According to r2SCAN+rVV10, a neutral Fe-on-Al antisite (site 2 of 2) in LaFeAl2O6 (space group R3) (40-atom cell) (remark: not the ground state) has a total spin magnetic moment of the cell of 25 μB and a maximum local spin moment of 4.016 μB.
According to r2SCAN meta-GGA, a neutral Ga vacancy (site 5 of 8) in Ga8PAs4Sb3 (space group Cm) (32-atom cell) (remark: doubtful) has a total spin magnetic moment of the cell of 0.124 μB and a maximum local spin moment of 0.015 μB.
At the HSE06 hybrid DFT level, a neutral Mn-on-Ir antisite in MnIrPt2 (space group P4/mmm) (32-atom cell) (remark: doubtful: the run may have ended in a false, metastable or unconverged electronic or spin state) shows a total spin magnetic moment of the cell of 5.058 μB.
At the DFT (PBEsol) level, Li substituting for Si (site 3 of 5) in 15R-SiC (space group R3m) (1 in 35) shows a total spin magnetic moment of the cell of 3 μB and a maximum local spin moment of 0.321 μB.
At the DFT (PBEsol) level, a Ta$_\text{Mg}$ center in calcium titanate-type MgAl$_2$O$_4$ (1-in-10 replacement) shows a total spin magnetic moment of the cell of 1 μB and a maximum local spin moment of 0.500 μB.
According to HSE12s, Zr substituting for Y (6-fold site) in Y7RuI12 (space group R-3) (1 in 14) has a total spin magnetic moment of the cell of 6.919 μB and a maximum local spin moment of 1.638 μB.
At the DFT (PBEsol) level, a neutral Se-on-Bi antisite (site 1 of 2) in Pb7Bi4Se13 (space group P-1) (48-atom cell) (remark: doubtful) shows a total spin magnetic moment of the cell of 0.085 μB and a maximum local spin moment of 0.020 μB.
At the r2SCAN+rVV10 level, a Ru$_\text{Fe}$ center in Mg$_2$FeTaO$_6$ (space group No. 146) (1-in-4 replacement) (remark: not the ground state) shows a total spin magnetic moment of the cell of 16 μB and a maximum local spin moment of 3.988 μB.
At the r2SCAN+rVV10 level, a neutral V$_\text{Sr}$ center in Sr$_2$RuFeO$_6$ (space group No. 12) (supercell of 40 atoms) shows a total spin magnetic moment of the cell of 30 μB and a maximum local spin moment of 3.910 μB.
At the vdW-DF2 level, a W$_\text{Ca}$ center in K2NiF4-type Ca$_2$SiO$_4$ (space group No. 139) (1-in-10 replacement) shows a total spin magnetic moment of the cell of 2 μB and a maximum local spin moment of 1.498 μB.
According to MS-PBEl, a neutral In$_\text{i}$ center in ordered In$_{0.375}$Ga$_{0.125}$Al$_{0.5}$N (space group No. 6) (supercell of 32 atoms) (remark: doubtful) has a total spin magnetic moment of the cell of 0.333 μB and a maximum local spin moment of 0.029 μB.
According to optB88-vdW, a Mg$_\text{Ta}$ center (site 2 of 2) in SrTa$_4$O$_{11}$ (space group No. 182) (1-in-8 replacement) has a total spin magnetic moment of the cell of 2.994 μB and a maximum local spin moment of 0.565 μB.
According to WC, a P$_\text{O}$ center in rutile SnO$_2$ (space group No. 136) (with 12.5% phosphorus) has a total spin magnetic moment of the cell of 0.984 μB and a maximum local spin moment of 0.515 μB.
According to HSE06 hybrid DFT, a neutral V$_\text{Ta}$ center in K$_4$Ta$_3$BiO$_{12}$ (space group No. 229) (supercell of 40 atoms) has a total spin magnetic moment of the cell of 5 μB.
At the HSE12s level, Te substituting for Al in NiAl2O4 (space group I41/amd) (1 in 8) shows a total spin magnetic moment of the cell of 7 μB and a maximum local spin moment of 1.771 μB.
At the TASK level, Ni substituting for C in C (space group Fd-3m) (1 in 54) (remark: doubtful) shows a total spin magnetic moment of the cell of 1.999 μB and a maximum local spin moment of 0.989 μB.